DFT results

Formula	Space group	Method	net spin moment [μB per atom]
MoZnF6	R-3	HSE06 hybrid DFT	0.25